DFT results

Q: What does hybrid DFT (HSE06) give for Ge on Si's site next to O on N's site in β-Si3N4 (P63/m) (charge 0, spin 1/2, on the N site with 3 Si at a mean 1.73 Å, about Cs symmetry, nucleus: N with 3 Si at 1.74 Å, 3.76 Å from the atom with the most spin) (remark: this charge is never the stable one)?
A: The p-orbital spin population in the atom's PAW sphere is 0.007 electrons.

Task: estimate the hybrid DFT (HSE06) result for magnesium substituting for silicon in α-quartz SiO₂ (charge -1, spin 1/2, about C1 symmetry, nucleus: O with 2 Si at 1.61 to 1.62 Å, 2.58 Å from the atom with the most spin) (remark: HSE06, which gave the structure, may spread the hole too far).
Answer: p-orbital spin population in the atom's PAW sphere 0.046 electrons

Task: estimate the hybrid DFT (HSE06) result for iron substituting for hafnium in monoclinic HfO₂ (charge 0, spin 2, about C1 symmetry, nucleus: O with 1 Fe at 1.82 Å and 2 Hf at 2.13 to 2.17 Å, 1.82 Å from the atom with the most spin) (remark: the ground state is unsure).
Answer: p-orbital spin population in the atom's PAW sphere 0.031 electrons

Q: What does hybrid DFT (HSE06) give for the tungsten–vacancy complex (W_In–V_In) in ZnGaInO₄ (P2/m) (Ga and Zn ordered in rows, charge +2, spin 1, on the In site with 6 O at a mean 2.19 Å and the In site with 6 O at a mean 2.19 Å, about C2 symmetry, nucleus: O with 1 Zn at 2.04 Å and 2 In at 2.20 to 2.22 Å, with the most spin, mean of 2 alike)?
A: The p-orbital spin population in the atom's PAW sphere is 0.713 electrons.